Compound & Symmetry & Functional & Result \\
\hline
K$_{2}$SO$_{4}$ & #62 & r2SCAN meta-GGA & mean on site force constant (K) 42 N/m; mean on site force constant (S) 1238 N/m; mean on site force constant (O) 345 N/m \\
Ta$_{3}$B$_{4}$ & #71 & r2SCAN meta-GGA & mean on site force constant (Ta) 336 N/m; mean on site force constant (B) 235 N/m \\
C$_{4}$H$_{4}$Li$_{2}$O$_{6}$ & #9 & r2SCAN+rVV10 & mean on site force constant (Li) 76 N/m; mean on site force constant (H) 228 N/m; mean on site force constant (C) 832 N/m; mean on site force constant (O) 448 N/m \\
perovskite NaSbO3 & Pnma & r2SCAN meta-GGA & mean on site force constant (Na) 68 N/m; mean on site force constant (Sb) 564 N/m; mean on site force constant (O) 223 N/m \\
Sr5Al9 & R-3m & r2SCAN meta-GGA & mean on site force constant (Sr) 66 N/m; mean on site force constant (Al) 72 N/m \\
YbGa4 & C2/m & r2SCAN meta-GGA & mean on site force constant (Yb) 39 N/m; mean on site force constant (Ga) 101 N/m \\
LiTlO$_{2}$ & #141 & r2SCAN meta-GGA & mean on site force constant (Li) 25 N/m; mean on site force constant (Tl) 229 N/m; mean on site force constant (O) 109 N/m \\
BaSr3O4 & Cmmm & r2SCAN meta-GGA & mean on site force constant (Ba) 113 N/m; mean on site force constant (Sr) 109 N/m; mean on site force constant (O) 79 N/m \\
LiTmSiO$_{4}$ & #62 & r2SCAN meta-GGA & mean on site force constant (Li) 40 N/m; mean on site force constant (Tm) 272 N/m; mean on site force constant (Si) 745 N/m; mean on site force constant (O) 284 N/m \\
AlSiP & #160 & r2SCAN meta-GGA & mean on site force constant (Al) 177 N/m; mean on site force constant (Si) 213 N/m; mean on site force constant (P) 203 N/m \\
YAl3O6 & C2/c & r2SCAN meta-GGA & mean on site force constant (Y) 232 N/m; mean on site force constant (Al) 411 N/m; mean on site force constant (O) 278 N/m \\
Sr$_{2}$Mg$_{2}$Sb$_{3}$ & #12 & r2SCAN+rVV10 & mean on site force constant (Sr) 58 N/m; mean on site force constant (Mg) 71 N/m; mean on site force constant (Sb) 90 N/m \\